aqueous [WO(C2H2O3)(OH)2(H2O)], octahedral, singlet, ligand bound by 1 alcohol O and 1 carboxyl O; ligand, in any protonation state: glycolate by B3LYP-D4/C-PCM with 12 explicit outer waters => mean bond length from W to the ligand's alcohol O 1.946 Å, average bond distance between W and the carboxyl O of the ligand 2.083 angstrom, W–oxo bond length (avg.) 1.739 angstrom, W–O(H) bond length (avg.) 1.864 angstrom, W–water bond distance (avg.) 2.291 angstrom, total number of HBs donated to the outer solvating waters 4
neutral complex [WO(C₄H₄O₅)(OH)₂] in water, octahedral, singlet, ligand bound by 1 alcohol O and 2 carboxyl O, protonated at carboxyl O; ligand, in any protonation state: L-malate by B3LYP-D4/C-PCM with 12 explicit outer waters => mean bond length from W to the ligand's alcohol O 1.939 Å, average bond distance between W and the carboxyl O of the ligand 2.235 angstrom, W–oxo bond length (avg.) 1.720 angstrom, W–O(H) bond length (avg.) 1.865 angstrom, total number of HBs donated to the outer solvating waters 3, H-bond count with outer waters (solute as acceptor) 5
neutral complex [WO(C₃H₄O₃)(OH)₂(H₂O)] in water, octahedral, singlet, ligand bound by 1 alcohol O and 1 carboxyl O; ligand, in any protonation state: L-lactate by B3LYP-D4/C-PCM with 12 explicit outer waters => mean bond length from W to the ligand's alcohol O 1.940 Å, average bond distance between W and the carboxyl O of the ligand 2.094 angstrom, W–oxo bond length (avg.) 1.719 angstrom, W–O(H) bond length (avg.) 1.877 angstrom, W–water bond distance (avg.) 2.311 angstrom, total number of HBs donated to the outer solvating waters 4